DFT results

transition-state theory on optB88-vdW//r2SCAN+rVV10 predicts that the reaction C2F3O* → CF3* + CO* at a full inhibitor layer of CF3COOH (bound by CF3COOH → C2OF3* + O* + ½ H2; 3.9 per nm²) on bare Mo(110) (1.54 nm² cell) (remark: r2SCAN+rVV10 missed its lab check on layers' densities and losses; the products may lie far above their lowest places) has a log10 of the reverse rate constant in s⁻¹ (250 °C) of 8.8.

transition-state theory on ωB97M-V//r2SCAN+rVV10 predicts that the reaction O-H* + HfCp2Cl2 → O-Hf(C5H5)2Cl* + HCl (HfCp2Cl2 = dichlorobis(cyclopentadienyl)hafnium) on a-SiO$_2$ (4.1 OH/nm²) (surface cell area 1.45 nm², p = 10 Pa) (remark: r2SCAN+rVV10 missed its lab check on sticking probabilities; a lower path may exist; one patch of a glass that a learned potential made; the slab has a lower form) has a log10 of the reverse rate constant in s⁻¹ (250 °C) of 10.4 and a log10 of the reaction probability per collision (250 °C) of -3.1.

transition-state theory on HSE06-D3(BJ)//r2SCAN+rVV10 predicts that the reaction O-H* + Ru(EtCp)2 → O-Ru(EtCp)* + EtCpH (Ru(EtCp)2 = bis(ethylcyclopentadienyl)ruthenium) at a full inhibitor layer of (dimethylamino)trimethylsilane (bound by SiMe3(NMe2) + H* → SiC3H9* + C2H7N; 3.9 per nm²), less one molecule per cell, on a-Ta$_2$O$_5$ (4.7 OH/nm²) (surface cell area 1.27 nm², p = 10 Pa) (remark: not checked against measurements; one patch of a glass that a learned potential made; the slab has a lower form; with estimated vibrations) has a log10 of the reverse rate constant in s⁻¹ (250 °C) of 6.8 and a log10 of the reaction probability per collision (250 °C) of -26.8.

transition-state theory on optB88-vdW//r2SCAN+rVV10 gives the reaction [C2H3O2]* + MoO2Cl2 → Cl* + [C2H3O2]MoO2Cl* at a full inhibitor layer of acetic acid (bound by AcOH → C2H3O2* + ½ H2; 7.6 per nm²), less one molecule per cell, on clean (0001) facet of Ru (surface cell area 1.57 nm², p = 10 Pa) (remark: not checked against measurements; from a constrained structure, not a true saddle; the top may be a constrained point on the way into the layer; with estimated vibrations) a log10 of the reverse rate constant in s⁻¹ (400 °C) of 10.8.